Simulation summary

tetragonal Au5Zn4Ga intermetallic (P4/mmm) by r²SCAN => DOS at EF with SOC 0.23 per eV per atom